Computed values

r2SCAN+rVV10 run on bare GaAs (110) substrate, surface Ga atom (bonded to 3 As, and to Cl of the adsorbate; 0.2 Å below the adsorbate-free surface's top heavy atom) beside reacted SiH2Cl2 (split into ClH2Si (on As) and Cl (on Ga)), θ = 0.74 nm⁻² (remark: other products may be lower) finished: shortest bond length Ga-As = 2.43 Å, longest bond length Ga-As = 2.55 Å, bond length Ga-Cl (to the adsorbate) = 2.19 Å
PBE0-D3(BJ)//ωB97X-D3(BJ) run on appearance of Be⁺ from gas-phase BeF under electron impact (co-products: F + 2 e⁻) (remark: not checked against measurements) finished: thermochemical threshold energy at 0 K = 14.84 eV
RPBE run on LaSi₂ in I4₁/amd, vacancy on the silicon sublattice (VSi) (remark: the same calculation in r2SCAN missed its lab check on diffusion in compounds) finished: effective formation energy (stoichiometric crystal at 300 °C) = 0.72 eV
r2SCAN meta-GGA run on Ge:Al (Fd-3m, 3.12 at.% substitutional, N_Al = 1.4×10²¹ cm⁻³), periodically doped with neutral impurities, r2SCAN cell parameters from before doping, excluding SOC, CB edge read at the L point (remark: not checked against measurements) finished: Fermi level below the valence band edge (undoped host with as many holes in rigid bands) = 0.495 eV, density of states at the Fermi level (undoped host with as many holes in rigid bands) = 4.8e+21 per eV per cm³
r2SCAN+rVV10 on rev-vdW-DF2 geometries run on clean W(110) single-crystal surface, ordered monolayer of the sulfonic acid C8H18O3S (R-SO3H → RSO3* + ½ H2, R = octyl), Γ = 3.54 molecules nm⁻², 1/cell (remark: not checked against measurements) finished: reaction energy per molecule (from the uncoated surface and the gas, negative if favourable) = -3.15 eV, work function of the uncoated surface = 5.02 eV
scalar-relativistic Hartree-Fock run on an isolated pair of neutral He and Pb atoms, lowest electronic state found, relative to the separate atoms (remark: not checked against measurements) finished: interaction energy (0.1 Å apart) = 9940.9 eV, interaction energy (0.125 Å apart) = 6762.7 eV, interaction energy (0.15 Å apart) = 4805.7 eV, interaction energy (0.2 Å apart) = 2676.3 eV, interaction energy (0.25 Å apart) = 1659.8 eV, interaction energy (0.3 Å apart) = 1105.2 eV
optB88-vdW//r2SCAN+rVV10 run on Si(100)-(2×1):Cl with one Cl per dimer atom, reaction Cl* + Si2H6 → SiH3* + SiH3Cl, in-plane cell area 1.18 nm² (remark: not checked against measurements) finished: reaction energy (from the separated reactants to the separated products) = -0.32 eV
HSE06 hybrid DFT run on SiO2 on diamond(111), C atom (bonded to 4 C at 1.54 Å; 4.8 Å into the diamond from the interface) in a stack (remark: one small model of the interface) finished: intrinsic-atomic-orbital (IAO) charge of C (ground state) = 0.00 e